Computed values

PtI$_{2}$ [P2$_{1}$/c, monoclinic], temperature: 300, doping: 18; r2SCAN; conductivity mass with 10¹⁸ electrons per cm³ at 300 K: 0.48 mₑ; complexity factor with 10¹⁸ electrons per cm³ at 300 K: 2.5; peak power factor with electrons at 300 K for 10 fs along the best axis: 11.8 μW/(cm K²); conductivity mass with 10¹⁸ holes per cm³ at 300 K: 1.45 mₑ; complexity factor with 10¹⁸ holes per cm³ at 300 K: 1.7; peak power factor with holes at 300 K for 10 fs along the best axis: 18.7 μW/(cm K²)